First-principles data

Q: What does transition-state theory with Eckart tunneling on r2SCAN-D4//ωB97X-D3(BJ) give for the gas-phase oxidative addition WCp2 + HCl → WHCp2Cl (remark: the same calculation in ωB97M-V missed its lab check on rates; needs a change of spin, so may be far slower; overstated, as the saddle lies below the reactants; may be far slower at low pressure; strong spin-orbit coupling is left out)?
A: The log10 of the high-pressure-limit rate constant (cm³ molecule⁻¹ s⁻¹) for the triplet pathway at 300 °C is -9.8 and the log10 of the high-pressure-limit rate constant (cm³ molecule⁻¹ s⁻¹) for the triplet pathway at 400 °C is -10.1.

Task: estimate the ωB97M-V/SMD//B3LYP-D4 result for the aqueous oxidation of the Zn-S bond of Zn(OH)(H2O)2-SH (a cluster model of ZnS) by Br2 (3 further explicit waters, etchant at 1 mol/L, multistep oxidation) (remark: this method missed its lab check; the metal has fewer neighbors than in many solids, so may react far more easily than its film; the metal may hold too few waters; ωB97M-V's barriers on metals are below measured ones).
Answer: activation free energy at 25 °C (largest rise from the reactants or any earlier minimum) 50.0 kJ/mol and log10 of the per-bond transition state theory rate in s⁻¹ at 25 °C in 1 M etchant 4.0

Q: What does r2SCAN meta-GGA give for an O atom (bonded to 1 In and 3 Zn; 3.78 Å from the defect) at an O vacancy (charge +2; the missing O was bonded to 1 In, 1 Ga and 2 Zn; nearest metals Zn at 2.1 Å, Zn at 2.3 Å, Ga at 2.3 Å, In at 2.6 Å and Ga at 2.9 Å) in amorphous mixed oxide of indium, gallium and zinc in the atomic proportions 1:1:4 (remark: such values missed their lab check; a learned potential made the glass)?
A: The ¹⁷O quadrupole coupling C_Q (eQV_zz/h) is 3.51 MHz and the asymmetry parameter η of the electric field gradient tensor is 0.72.

Q: What does DD-PBE0 on HSE06 geometries give for Nb on Zr's site next to interstitial F in monoclinic ZrO2 [P21/c] (charge -1, spin 1/2, about C1 symmetry, nucleus: O with 3 Zr at 2.16 to 2.26 Å and 1 Nb at 2.19 Å, 2.19 Å from the atom with the most spin)?
A: The ¹⁷O isotropic hyperfine coupling constant is 0.67 MHz, the electron–nuclear dipolar coupling constant T for ¹⁷O (A∥ = A_iso + 2T) is -3.67 MHz, the oxygen-17 quadrupole coupling constant (QCC) is -0.89 MHz and the integrated spin magnetization in the atom's Voronoi volume is 0.035 electrons.

Task: estimate the r2SCAN+rVV10 result for the etch reaction CrF3(s) + 3 HCl(g) → CrCl3(g) + 3 HF(g) of bulk CrF3 [R-3c].
Answer: energy of the overall reaction per atom removed 3.43 eV

Q: What does LAK on r2SCAN geometries give for cubic SrTiO3 (Pm-3m) with Hf on 3.7% of the Ti sites (6.2×10²⁰ cm⁻³) (periodic array of neutral dopants, at the undoped r2SCAN lattice, no spin-orbit coupling) (remark: not checked against measurements; forms that distort the whole host were lower)?
A: The host-band free-carrier count per dopant is 0.00.

Q: What does RPBE//rev-vdW-DF2 give for Ru(chd)(CO) adsorbed on Al/Ru-terminated RuAl(110) (chd: 1,3-cyclohexadiene) (remark: the same calculation in rev-vdW-DF2 missed its lab check)?
A: The formation energy relative to Ru(s), CH4(g), H2O(g) and H2(g) is 8.55 eV.

Task: estimate the r2SCAN on HSE06 geometries result for the iron–zinc complex (Fe_{Ga}–Zn_{Ga}) in β-gallium sesquioxide (charge +2, spin 3, on the Ga site with 4 O at a mean 1.84 Å and the Ga site with 6 O at a mean 2.00 Å, about C1 symmetry, nucleus: O with 3 Ga at 1.86 to 2.02 Å, 6.53 Å from the atom with the most spin) (remark: the ground state is unsure).
Answer: oxygen-17 quadrupole coupling constant (QCC) 1.04 MHz and integrated spin magnetization in the atom's Voronoi volume 0.246 electrons

Task: estimate the HSE06-D3(BJ)//r2SCAN+rVV10 result for the etch step (*Ge)GeI3 + I(g) → *Ge• + GeI4(g) (I• breaking the last Ge-Ge back bond) on Ge(111) whose top-layer Ge atoms each carry one H (1.25 nm² supercell) (remark: not checked against measurements; without the halogen atom's spin-orbit coupling).
Answer: E_ads before reaction (negative = bound) -0.63 eV and minimum ΔE_rxn over the sites sampled (separated reactants → separated products) 0.37 eV

Q: What does harmonic transition-state theory on r2SCAN+rVV10//rev-vdW-DF2 give for the elementary step (CH3)3CNH2* ⟶ CH3C(CH2)(CH3)NH2* + H* on a Ru(0001) surface precovered with 2,3-dimethylbutadiene at 1.3 nm⁻² (1.59 nm² cell, dmbd: 2,3-dimethylbutadiene) (remark: the same calculation in rev-vdW-DF2 missed its lab check on clean surfaces' barriers; any barrier to entering the layer is left out; may be too fast, as any rise to the separated fragments isn't counted)?
A: The log10 of the reactive uptake coefficient at 300 °C, excluding site blocking by the layer is 0.0.

Q: What does harmonic transition-state theory on optB88-vdW//rev-vdW-DF2 give for the reaction H2* + Cl* → HCl* + H* on Ni/Si-terminated NiSi(010) (axes b < a < c) (remark: the same calculation in rev-vdW-DF2 missed its lab check on barriers)?
A: The log10(kf/s⁻¹) at 200 °C, per site at unit coverages is 3.5, the log10(kf/s⁻¹) at 300 °C, per site at unit coverages is 5.0, the log10(kf/s⁻¹) at 400 °C, per site at unit coverages is 6.0 and the log10 of the site-normalized backward rate constant in s⁻¹ at unit coverages, 300 °C is 10.3.

Task: estimate the HSE06 hybrid DFT result for O at an interstitial site in amorphous In-Zn oxide (In:Zn = 2:1 at. ratio) (at a site where it rests at charge 0 as a peroxide ion, with O bonded to In at 2.26 Å, In at 2.31 Å, In at 2.34 Å, and O bonded to In at 2.22 Å, In at 2.33 Å, Zn at 2.47 Å, Fermi level at the conduction band minimum, against ½O2) (remark: a learned potential made the glass; not checked against measurements, and a related check on crystals missed; one site in one model; includes a lasting rearrangement of the glass).
Answer: formation energy at charge -2 -0.77 eV